Relaxed structures from a DFT study of Mo(CH2CHCH2)4 adsorbed on Mo(110) precovered with 11.4 O per nm²

They can include metastable forms and reference structures, such as a clean host or a free molecule. Learned potentials proposed many of the starting structures, and made any amorphous part.

A slab (C12H20Mo101O20), relaxed in rev-vdW-DF2 with the first 50 atoms held:
153
Lattice="13.6343 0 0 -4.5448 12.8545 0 0 0 27.5" pbc="T T F"
Mo 0 0 6
Mo 2.727 0 6
Mo 5.454 0 6
Mo 8.181 0 6
Mo 10.907 0 6
Mo -0.909 2.571 6
Mo 1.818 2.571 6
Mo 4.545 2.571 6
Mo 7.272 2.571 6
Mo 9.998 2.571 6
Mo -1.818 5.142 6
Mo 0.909 5.142 6
Mo 3.636 5.142 6
Mo 6.363 5.142 6
Mo 9.089 5.142 6
Mo -2.727 7.713 6
Mo 0 7.713 6
Mo 2.727 7.713 6
Mo 5.454 7.713 6
Mo 8.181 7.713 6
Mo -3.636 10.284 6
Mo -0.909 10.284 6
Mo 1.818 10.284 6
Mo 4.545 10.284 6
Mo 7.272 10.284 6
Mo 0.909 1.286 8.226
Mo 3.636 1.286 8.226
Mo 6.363 1.286 8.226
Mo 9.089 1.286 8.226
Mo 11.816 1.286 8.226
Mo 0 3.856 8.226
Mo 2.727 3.856 8.226
Mo 5.454 3.856 8.226
Mo 8.181 3.856 8.226
Mo 10.907 3.856 8.226
Mo -0.909 6.427 8.226
Mo 1.818 6.427 8.226
Mo 4.545 6.427 8.226
Mo 7.272 6.427 8.226
Mo 9.999 6.427 8.226
Mo -1.818 8.998 8.226
Mo 0.909 8.998 8.226
Mo 3.636 8.998 8.226
Mo 6.363 8.998 8.226
Mo 9.089 8.998 8.226
Mo -2.727 11.569 8.226
Mo 0 11.569 8.226
Mo 2.727 11.569 8.226
Mo 5.454 11.569 8.226
Mo 8.181 11.569 8.226
Mo 2.708 0.073 10.43
Mo 7.281 2.533 10.441
Mo 10.021 2.469 10.432
Mo 9.119 5.048 10.43
Mo 8.217 7.629 10.437
Mo -3.608 10.263 10.438
Mo 1.822 10.308 10.446
Mo -4.512 12.809 10.439
Mo 3.65 12.815 10.433
Mo 6.394 12.763 10.44
Mo 5.451 0.029 10.483
Mo -0.861 2.516 10.474
Mo 1.814 2.602 10.504
Mo 4.569 2.594 10.467
Mo -1.774 5.095 10.464
Mo 6.388 5.116 10.455
Mo 0.898 5.177 10.505
Mo 3.658 5.158 10.453
Mo -2.68 7.685 10.478
Mo -0.018 7.749 10.513
Mo 2.729 7.735 10.452
Mo 5.472 7.686 10.456
Mo 7.297 10.198 10.453
Mo -0.919 10.346 10.478
Mo 4.559 10.253 10.455
Mo 12.001 0.878 12.626
Mo 11.042 3.441 12.614
Mo 10.096 6.015 12.627
Mo 9.177 8.594 12.637
Mo 8.293 11.165 12.642
Mo -0.019 11.743 12.604
Mo -2.786 11.883 12.635
Mo 9.207 1.133 12.69
Mo 6.527 1.266 12.679
Mo 8.321 3.691 12.686
Mo 5.599 3.806 12.705
Mo 2.86 3.975 12.662
Mo 7.383 6.255 12.705
Mo 4.656 6.404 12.699
Mo 1.911 6.572 12.684
Mo 6.46 8.831 12.714
Mo 3.722 8.97 12.698
Mo 0.95 9.151 12.676
Mo 5.527 11.421 12.717
Mo 2.757 11.553 12.665
Mo 3.616 1.298 12.789
Mo -1.933 9.374 12.768
Mo 0.891 1.721 12.883
Mo -0.115 4.283 12.925
Mo -1.027 6.855 12.944
O -4.499 12.844 13.635
O 12.617 2.567 13.73
O 11.738 5.113 13.696
O 10.796 7.648 13.693
O -3.609 10.251 13.667
O 10.531 0.191 13.882
O 9.658 2.731 13.889
O 4.151 3.026 13.873
O 1.37 3.386 13.894
O 8.701 5.277 13.907
O 5.94 5.45 13.903
O 3.201 5.601 13.877
O 0.441 5.944 13.941
O 7.784 7.869 13.912
O 5.009 8.016 13.906
O 2.245 8.206 13.883
O -0.528 8.566 13.93
O 6.873 10.461 13.9
O 4.055 10.614 13.888
O 1.252 10.818 13.854
C 7.537 0.449 14.583
H 5.436 1.101 14.578
C 6.807 2.818 14.567
H -1.883 11.817 14.559
C 2.498 1.072 14.713
C -1.183 12.702 14.666
H 7.813 3.097 14.921
H 2.826 12.269 14.919
H 8.521 0.765 14.97
H 1.46 0.875 15.035
C 6.467 1.421 14.958
H 6.114 3.558 14.977
H 2.885 1.923 15.281
H 0.48 11.646 15.668
C -0.38 12.313 15.927
H 4.386 3.27 16.387
H -1.05 11.737 16.583
Mo 5.439 0.855 16.914
H 3.169 12.215 17.146
C 5.072 2.975 17.195
H 2.835 1.505 17.328
H 5.959 3.611 17.283
C 7.373 0.254 17.685
H 8.11 1.063 17.718
H 1.034 11.165 17.906
C 3.559 1.353 18.133
C 4.561 2.323 18.355
C 0.847 12.048 18.525
C 6.443 0.1 18.76
H 3.197 0.738 18.954
H 0.039 11.936 19.244
H 5.044 2.436 19.326
H 6.456 0.756 19.63

A slab (C12H20Mo101O20), relaxed in rev-vdW-DF2 with the first 50 atoms held:
153
Lattice="13.6343 0 0 -4.5448 12.8545 0 0 0 27.5" pbc="T T F"
Mo 0 0 6
Mo 2.727 0 6
Mo 5.454 0 6
Mo 8.181 0 6
Mo 10.907 0 6
Mo -0.909 2.571 6
Mo 1.818 2.571 6
Mo 4.545 2.571 6
Mo 7.272 2.571 6
Mo 9.998 2.571 6
Mo -1.818 5.142 6
Mo 0.909 5.142 6
Mo 3.636 5.142 6
Mo 6.363 5.142 6
Mo 9.089 5.142 6
Mo -2.727 7.713 6
Mo 0 7.713 6
Mo 2.727 7.713 6
Mo 5.454 7.713 6
Mo 8.181 7.713 6
Mo -3.636 10.284 6
Mo -0.909 10.284 6
Mo 1.818 10.284 6
Mo 4.545 10.284 6
Mo 7.272 10.284 6
Mo 0.909 1.286 8.226
Mo 3.636 1.286 8.226
Mo 6.363 1.286 8.226
Mo 9.089 1.286 8.226
Mo 11.816 1.286 8.226
Mo 0 3.856 8.226
Mo 2.727 3.856 8.226
Mo 5.454 3.856 8.226
Mo 8.181 3.856 8.226
Mo 10.907 3.856 8.226
Mo -0.909 6.427 8.226
Mo 1.818 6.427 8.226
Mo 4.545 6.427 8.226
Mo 7.272 6.427 8.226
Mo 9.999 6.427 8.226
Mo -1.818 8.998 8.226
Mo 0.909 8.998 8.226
Mo 3.636 8.998 8.226
Mo 6.363 8.998 8.226
Mo 9.089 8.998 8.226
Mo -2.727 11.569 8.226
Mo 0 11.569 8.226
Mo 2.727 11.569 8.226
Mo 5.454 11.569 8.226
Mo 8.181 11.569 8.226
Mo 2.71 0.051 10.442
Mo 10.036 2.484 10.441
Mo -1.768 5.117 10.435
Mo -0.005 7.754 10.427
Mo -3.59 10.256 10.447
Mo -0.935 10.313 10.448
Mo -4.508 12.808 10.434
Mo 5.445 0.006 10.482
Mo -0.85 2.529 10.478
Mo 7.291 2.538 10.471
Mo 1.805 2.612 10.475
Mo 4.547 2.585 10.477
Mo 6.384 5.11 10.464
Mo 9.148 5.071 10.466
Mo 0.906 5.173 10.46
Mo 3.641 5.165 10.453
Mo 8.218 7.631 10.457
Mo -2.673 7.688 10.477
Mo 2.724 7.722 10.466
Mo 5.473 7.678 10.461
Mo 4.558 10.247 10.462
Mo 7.306 10.201 10.454
Mo 1.813 10.291 10.47
Mo 3.65 12.817 10.467
Mo 6.403 12.76 10.455
Mo 11.025 3.443 12.621
Mo 10.178 6.123 12.629
Mo 0.913 9.173 12.633
Mo 11.97 0.858 12.666
Mo 9.224 1.111 12.718
Mo 6.482 1.278 12.722
Mo 3.677 1.431 12.659
Mo 8.309 3.698 12.732
Mo 5.561 3.846 12.723
Mo 2.794 4.033 12.69
Mo -0.058 4.141 12.747
Mo 7.392 6.238 12.714
Mo 4.648 6.403 12.72
Mo -0.799 6.644 12.715
Mo 1.849 6.599 12.65
Mo 9.168 8.596 12.684
Mo 6.463 8.815 12.72
Mo 3.743 8.993 12.703
Mo -1.818 9.144 12.686
Mo 8.302 11.163 12.658
Mo 5.577 11.384 12.721
Mo 2.836 11.566 12.715
Mo -0.009 11.739 12.657
Mo -2.732 11.811 12.657
Mo 0.961 1.595 12.814
O -3.558 10.171 13.646
O 12.558 2.531 13.69
O 11.776 5.114 13.663
O -4.387 12.799 13.652
O 2.212 8.22 13.839
O 1.294 10.772 13.847
O 10.552 0.147 13.908
O 7.768 0.326 13.924
O 4.957 0.468 13.861
O 9.624 2.728 13.913
O 6.863 2.893 13.927
O 4.068 3.011 13.872
O 1.355 3.232 13.89
O 8.791 5.345 13.882
O 5.939 5.462 13.934
O 3.116 5.664 13.895
O 7.82 7.867 13.924
O 5.018 8.036 13.923
O 6.913 10.431 13.914
O 4.114 10.607 13.923
H -2.313 7.259 15.105
C -1.322 7.703 15.12
H -0.261 9.649 15.093
H 0.811 7.121 15.231
C -1.213 9.133 15.161
C -0.227 6.814 15.323
H -2.11 9.733 15.32
H -0.438 5.756 15.465
H 1.413 9.361 15.858
H 10.097 8.125 16.34
H 10.895 5.871 16.838
C 1.408 8.89 16.841
H 2.244 8.201 16.991
H -0.569 10.868 17.016
C 10.558 7.934 17.314
Mo -0.755 8.087 17.343
H 1.188 5.735 17.489
C 11.048 6.643 17.6
H -3.068 10.037 17.717
C -0.284 10.317 17.913
H -0.527 5.335 18.03
C 0.291 6.052 18.024
C 0.911 9.58 17.963
C -2.78 9.057 18.103
H 11.053 6.255 18.618
H -0.679 10.728 18.843
H 1.335 9.389 18.949
C 0.431 7.031 19.015
H 1.432 7.433 19.172
H -2.717 8.997 19.187
C -0.687 7.669 19.607
H -1.558 7.094 19.92
H -0.482 8.533 20.245

A slab (C12H20Mo101O20), relaxed in rev-vdW-DF2 with the first 50 atoms held:
153
Lattice="13.6343 0 0 -4.5448 12.8545 0 0 0 27.5" pbc="T T F"
Mo 0 0 6
Mo 2.727 0 6
Mo 5.454 0 6
Mo 8.181 0 6
Mo 10.907 0 6
Mo -0.909 2.571 6
Mo 1.818 2.571 6
Mo 4.545 2.571 6
Mo 7.272 2.571 6
Mo 9.998 2.571 6
Mo -1.818 5.142 6
Mo 0.909 5.142 6
Mo 3.636 5.142 6
Mo 6.363 5.142 6
Mo 9.089 5.142 6
Mo -2.727 7.713 6
Mo 0 7.713 6
Mo 2.727 7.713 6
Mo 5.454 7.713 6
Mo 8.181 7.713 6
Mo -3.636 10.284 6
Mo -0.909 10.284 6
Mo 1.818 10.284 6
Mo 4.545 10.284 6
Mo 7.272 10.284 6
Mo 0.909 1.286 8.226
Mo 3.636 1.286 8.226
Mo 6.363 1.286 8.226
Mo 9.089 1.286 8.226
Mo 11.816 1.286 8.226
Mo 0 3.856 8.226
Mo 2.727 3.856 8.226
Mo 5.454 3.856 8.226
Mo 8.181 3.856 8.226
Mo 10.907 3.856 8.226
Mo -0.909 6.427 8.226
Mo 1.818 6.427 8.226
Mo 4.545 6.427 8.226
Mo 7.272 6.427 8.226
Mo 9.999 6.427 8.226
Mo -1.818 8.998 8.226
Mo 0.909 8.998 8.226
Mo 3.636 8.998 8.226
Mo 6.363 8.998 8.226
Mo 9.089 8.998 8.226
Mo -2.727 11.569 8.226
Mo 0 11.569 8.226
Mo 2.727 11.569 8.226
Mo 5.454 11.569 8.226
Mo 8.181 11.569 8.226
Mo 8.207 0 10.436
Mo 1.848 2.515 10.437
Mo 12.751 2.489 10.447
Mo 7.287 2.571 10.442
Mo 11.843 5.056 10.435
Mo 10.933 7.627 10.441
Mo 5.468 7.737 10.448
Mo 8.197 7.681 10.449
Mo 10.028 10.193 10.43
Mo 4.549 10.31 10.429
Mo 7.279 10.262 10.428
Mo 6.38 12.826 10.433
Mo 9.116 12.763 10.45
Mo 5.449 0.03 10.506
Mo 10.014 2.529 10.458
Mo 4.537 2.609 10.486
Mo 0.951 5.1 10.474
Mo 6.374 5.146 10.469
Mo 9.105 5.111 10.457
Mo 3.622 5.179 10.453
Mo 0.038 7.672 10.479
Mo 2.708 7.757 10.512
Mo -0.873 10.241 10.469
Mo 1.794 10.336 10.499
Mo -1.771 12.811 10.479
Mo 1.062 0.927 12.63
Mo 0.131 3.479 12.644
Mo 5.523 3.987 12.644
Mo -0.819 6.056 12.619
Mo 4.627 6.519 12.648
Mo -1.751 8.633 12.63
Mo 6.398 8.971 12.603
Mo 3.678 9.099 12.606
Mo -2.612 11.191 12.632
Mo 8.278 11.458 12.63
Mo 11.954 1.149 12.666
Mo 9.227 1.266 12.664
Mo 6.544 1.367 12.66
Mo 11.035 3.719 12.699
Mo 8.297 3.837 12.685
Mo 10.081 6.28 12.717
Mo 7.372 6.408 12.709
Mo 9.115 8.878 12.711
Mo 2.854 11.683 12.666
Mo 3.567 1.783 12.837
Mo 2.66 4.32 12.81
Mo 5.542 11.566 12.754
Mo 0.757 9.467 12.931
Mo -0.121 12.054 12.908
Mo 1.66 6.887 12.961
O 2.636 0.005 13.706
O 1.902 2.632 13.672
O 0.777 5.154 13.701
O -0.119 7.741 13.717
O -1.005 10.322 13.711
O 6.805 3 13.832
O 4.959 8.194 13.824
O 13.252 0.179 13.865
O 5.022 0.878 13.877
O 12.354 2.743 13.896
O 9.574 2.874 13.878
O 11.415 5.327 13.903
O 8.643 5.445 13.914
O 5.882 5.554 13.867
O 3.159 5.917 13.896
O 10.463 7.912 13.891
O 7.652 8.084 13.895
O 2.241 8.568 13.931
O 9.524 10.507 13.878
O 1.373 11.157 13.91
C 10.285 0.247 14.51
C 4.251 11.08 14.652
H 11.206 0.704 14.904
H 9.439 0.874 14.862
H 6.453 11.05 14.909
H 3.392 11.717 14.925
H 4.097 10.043 14.981
C 5.56 11.707 15.02
H 5.651 8.845 15.706
H 7.713 0.255 16.146
H 7.74 10.042 16.136
C 5.874 9.163 16.727
C 8.348 0.306 17.037
C 7.052 9.879 16.972
H 11.429 0.9 17.097
H 2.475 10.778 17.13
H 8.809 1.288 17.18
Mo 5.132 11.285 17.21
H 3.923 8.562 17.392
H 7.836 12.202 17.372
C 6.935 12.775 17.579
C 4.854 9.042 17.7
H 7.542 9.857 17.944
C 2.996 11.096 18.042
C 3.409 12.431 18.186
C 6.176 12.59 18.744
H 5.096 8.923 18.757
H 2.783 10.491 18.923
H 10.113 0.574 19.087
H 3.609 12.811 19.189
C 5.989 11.304 19.32
H 6.821 10.613 19.451
H 5.233 11.228 20.108

A slab (C12H20Mo101O20), relaxed in rev-vdW-DF2 with the first 50 atoms held:
153
Lattice="13.6343 0 0 -4.5448 12.8545 0 0 0 27.5" pbc="T T F"
Mo 0 0 6
Mo 2.727 0 6
Mo 5.454 0 6
Mo 8.181 0 6
Mo 10.907 0 6
Mo -0.909 2.571 6
Mo 1.818 2.571 6
Mo 4.545 2.571 6
Mo 7.272 2.571 6
Mo 9.998 2.571 6
Mo -1.818 5.142 6
Mo 0.909 5.142 6
Mo 3.636 5.142 6
Mo 6.363 5.142 6
Mo 9.089 5.142 6
Mo -2.727 7.713 6
Mo 0 7.713 6
Mo 2.727 7.713 6
Mo 5.454 7.713 6
Mo 8.181 7.713 6
Mo -3.636 10.284 6
Mo -0.909 10.284 6
Mo 1.818 10.284 6
Mo 4.545 10.284 6
Mo 7.272 10.284 6
Mo 0.909 1.286 8.226
Mo 3.636 1.286 8.226
Mo 6.363 1.286 8.226
Mo 9.089 1.286 8.226
Mo 11.816 1.286 8.226
Mo 0 3.856 8.226
Mo 2.727 3.856 8.226
Mo 5.454 3.856 8.226
Mo 8.181 3.856 8.226
Mo 10.907 3.856 8.226
Mo -0.909 6.427 8.226
Mo 1.818 6.427 8.226
Mo 4.545 6.427 8.226
Mo 7.272 6.427 8.226
Mo 9.999 6.427 8.226
Mo -1.818 8.998 8.226
Mo 0.909 8.998 8.226
Mo 3.636 8.998 8.226
Mo 6.363 8.998 8.226
Mo 9.089 8.998 8.226
Mo -2.727 11.569 8.226
Mo 0 11.569 8.226
Mo 2.727 11.569 8.226
Mo 5.454 11.569 8.226
Mo 8.181 11.569 8.226
Mo 10.903 0.015 10.435
Mo 1.851 2.47 10.445
Mo 0.945 5.047 10.444
Mo 3.669 5.091 10.441
Mo 9.101 5.165 10.438
Mo 0.04 7.623 10.443
Mo 7.267 10.32 10.428
Mo 0.945 12.805 10.44
Mo 8.182 0.055 10.467
Mo -0.896 2.534 10.467
Mo 4.599 2.526 10.486
Mo 7.265 2.61 10.467
Mo 10.003 2.576 10.461
Mo -1.799 5.111 10.457
Mo 6.347 5.187 10.488
Mo -2.708 7.681 10.463
Mo 2.782 7.68 10.49
Mo 8.188 7.726 10.461
Mo 5.442 7.764 10.468
Mo -3.616 10.244 10.452
Mo -0.869 10.192 10.456
Mo 1.871 10.258 10.461
Mo 4.52 10.339 10.482
Mo -4.532 12.815 10.465
Mo -1.781 12.754 10.454
Mo 2.85 3.432 12.64
Mo 8.271 4.019 12.647
Mo 7.327 6.556 12.641
Mo 1.013 8.573 12.642
Mo 6.411 9.134 12.585
Mo 0.147 11.173 12.649
Mo 8.271 11.583 12.629
Mo 3.795 0.851 12.668
Mo 1.054 1.113 12.714
Mo 11.925 1.271 12.666
Mo 9.176 1.4 12.659
Mo 0.116 3.671 12.723
Mo 11.019 3.855 12.7
Mo 1.947 6.002 12.657
Mo -0.792 6.244 12.714
Mo 10.102 6.416 12.711
Mo -1.719 8.819 12.723
Mo 9.15 9.016 12.703
Mo -2.593 11.384 12.71
Mo 2.726 11.908 12.695
Mo 6.359 1.632 12.795
Mo 5.376 4.217 12.84
Mo 4.503 6.774 12.794
Mo 3.529 9.361 12.832
Mo 5.462 11.691 12.803
O 4.416 2.514 13.706
O 3.737 5.119 13.677
O 2.587 7.653 13.721
O 1.848 10.243 13.668
O 1.032 12.837 13.685
O 9.521 3.025 13.845
O 6.816 3.278 13.843
O 7.64 8.192 13.835
O 4.993 8.428 13.817
O 2.367 0.149 13.908
O 13.204 0.303 13.872
O 1.447 2.719 13.919
O 12.296 2.865 13.909
O 0.539 5.283 13.907
O 11.387 5.464 13.922
O 8.581 5.639 13.873
O -0.39 7.86 13.913
O 10.449 8.044 13.911
O -1.26 10.445 13.905
O 9.511 10.642 13.889
C 10.286 0.441 14.505
H 6.502 11.248 14.81
C 4.302 11.28 14.776
H 11.201 0.934 14.868
H 9.437 1.045 14.883
H 3.433 11.903 15.049
H 4.151 10.243 15.116
C 5.625 11.905 15.061
H 5.809 9.059 15.723
H 7.962 10.234 15.827
H 8.014 0.392 16.482
C 6.196 9.368 16.697
H 11.867 1.094 16.841
C 7.406 10.071 16.755
H 8.277 12.382 16.979
C 11.977 0.119 17.323
C 8.771 0.501 17.267
H 9.239 1.489 17.292
Mo 5.565 11.491 17.279
H 8.04 10.033 17.639
H 2.936 10.993 17.643
H 4.373 8.784 17.682
C 5.348 9.258 17.823
C 3.6 11.33 18.45
C 4.025 12.669 18.489
C 6.861 12.816 18.593
H 5.764 9.142 18.825
H 10.865 0.813 19.008
H 7.591 10.846 19.229
C 6.753 11.542 19.216
H 8.93 0.228 19.433
H 3.532 10.746 19.367
H 6.131 11.491 20.116

A slab (C12H20Mo101O20, net moment 0.5 μB), relaxed in rev-vdW-DF2 with the first 50 atoms held:
153
Lattice="13.6343 0 0 -4.5448 12.8545 0 0 0 27.5" pbc="T T F"
Mo 0 0 6
Mo 2.727 0 6
Mo 5.454 0 6
Mo 8.181 0 6
Mo 10.907 0 6
Mo -0.909 2.571 6
Mo 1.818 2.571 6
Mo 4.545 2.571 6
Mo 7.272 2.571 6
Mo 9.998 2.571 6
Mo -1.818 5.142 6
Mo 0.909 5.142 6
Mo 3.636 5.142 6
Mo 6.363 5.142 6
Mo 9.089 5.142 6
Mo -2.727 7.713 6
Mo 0 7.713 6
Mo 2.727 7.713 6
Mo 5.454 7.713 6
Mo 8.181 7.713 6
Mo -3.636 10.284 6
Mo -0.909 10.284 6
Mo 1.818 10.284 6
Mo 4.545 10.284 6
Mo 7.272 10.284 6
Mo 0.909 1.286 8.226
Mo 3.636 1.286 8.226
Mo 6.363 1.286 8.226
Mo 9.089 1.286 8.226
Mo 11.816 1.286 8.226
Mo 0 3.856 8.226
Mo 2.727 3.856 8.226
Mo 5.454 3.856 8.226
Mo 8.181 3.856 8.226
Mo 10.907 3.856 8.226
Mo -0.909 6.427 8.226
Mo 1.818 6.427 8.226
Mo 4.545 6.427 8.226
Mo 7.272 6.427 8.226
Mo 9.999 6.427 8.226
Mo -1.818 8.998 8.226
Mo 0.909 8.998 8.226
Mo 3.636 8.998 8.226
Mo 6.363 8.998 8.226
Mo 9.089 8.998 8.226
Mo -2.727 11.569 8.226
Mo 0 11.569 8.226
Mo 2.727 11.569 8.226
Mo 5.454 11.569 8.226
Mo 8.181 11.569 8.226
Mo 2.724 0.046 10.429
Mo 10.035 2.486 10.449
Mo 1.819 2.615 10.444
Mo -1.796 5.134 10.435
Mo -0.007 7.755 10.431
Mo -3.59 10.257 10.448
Mo -0.915 10.33 10.431
Mo -4.485 12.814 10.436
Mo 5.451 0.001 10.48
Mo 7.284 2.531 10.46
Mo -0.858 2.551 10.481
Mo 4.549 2.586 10.471
Mo 6.374 5.107 10.468
Mo 9.119 5.062 10.457
Mo 0.894 5.171 10.472
Mo 3.635 5.158 10.465
Mo 8.222 7.628 10.472
Mo -2.686 7.696 10.455
Mo 2.72 7.713 10.485
Mo 5.475 7.676 10.472
Mo 4.568 10.243 10.471
Mo 7.316 10.203 10.464
Mo 1.815 10.283 10.479
Mo 3.657 12.812 10.461
Mo 6.428 12.775 10.476
Mo 12.016 0.964 12.634
Mo 3.695 1.424 12.646
Mo 9.212 1.087 12.71
Mo 6.474 1.265 12.716
Mo 1.027 1.521 12.701
Mo 10.961 3.447 12.665
Mo 8.268 3.659 12.719
Mo 5.537 3.836 12.73
Mo 2.756 4.02 12.698
Mo -0.082 4.07 12.678
Mo 10.103 5.998 12.686
Mo 7.386 6.233 12.731
Mo 4.629 6.4 12.728
Mo 1.811 6.604 12.675
Mo -0.916 6.666 12.66
Mo 9.228 8.571 12.695
Mo 6.49 8.812 12.732
Mo 3.742 8.986 12.721
Mo -1.802 9.246 12.657
Mo 0.895 9.173 12.671
Mo 8.339 11.137 12.663
Mo 5.601 11.4 12.733
Mo 2.844 11.55 12.706
Mo 0.006 11.724 12.667
Mo -2.715 11.832 12.667
O -4.494 12.842 13.643
O -1.692 4.994 13.656
O -2.587 7.613 13.651
O -3.513 10.211 13.653
O 10.616 0.194 13.872
O 7.757 0.314 13.933
O 4.958 0.456 13.866
O 9.616 2.706 13.921
O 6.827 2.874 13.945
O 4.038 3.001 13.88
O 1.234 3.149 13.853
O 8.709 5.269 13.932
O 5.92 5.453 13.934
O 3.095 5.654 13.891
O 7.822 7.849 13.93
O 5.026 8.032 13.924
O 2.2 8.208 13.86
O 6.928 10.436 13.923
O 4.135 10.613 13.924
O 1.316 10.768 13.862
H 6.63 0.02 15.904
H 7.89 1.897 15.967
H 3.776 12.012 16.018
H 5.462 1.242 16.605
C 8.692 1.882 16.703
C 6.099 0.373 16.787
C 4.491 12.293 16.79
C 9.512 0.759 16.88
H 9.11 2.861 16.941
H 5.161 11.483 17.09
H 10.494 0.93 17.328
H 2.682 10.758 17.549
C 1.227 12.354 17.835
H 6.664 3.343 17.882
C 2.084 11.325 18.261
Mo 7.78 0.541 18.442
H 0.397 12.612 18.497
C 7.015 2.783 18.75
H 5.151 1.77 18.886
H 5.997 12.588 19.007
H 1.822 10.79 19.175
H 7.837 3.242 19.296
C 6.123 1.897 19.367
H 10.165 2.12 19.366
C 9.712 0.039 19.645
H 4.448 10.877 19.68
C 9.46 1.416 19.814
C 4.241 11.9 19.995
C 6.511 0.967 20.356
H 5.777 0.217 20.662
H 8.973 1.788 20.715
H 3.604 11.994 20.873
H 7.208 1.249 21.146
